First-principles data

[HSE06] interstitial O near the interface of amorphous HfO2 on amorphous In3GaZn2O8, 5.9 Å into the amorphous HfO2 from interface 1, bonded to 2 Hf + 1 O at charge +2, bonded to 3 Hf at charge -2 (remark: one site in one model; a metastable level; includes a wider rearrangement of the stack; the defect moves or rebonds away from this site; not converged with the cell's size; this method missed its lab check): defect level (-1/-2) above E_V of a-In3GaZn2O8 = 1.17 eV, trap depth below the conduction band of amorphous In3GaZn2O8, -1/-2 transition = 1.09 eV, defect level (-1/-2) above E_V of a-HfO2 = 1.64 eV, trap depth below the conduction band of amorphous HfO2, -1/-2 transition = 3.91 eV
[TASK] W_In-H complex near the a-Al2O3/a-In3GaZn2O8 interface, depth in a-In3GaZn2O8 = 0.3 Å, relative to interface 1 (remark: one site in one model; the glass itself may hold the carrier; the same calculation in HSE06 missed its lab check): defect level (+4/+2) above E_V of a-In3GaZn2O8 = 1.38 eV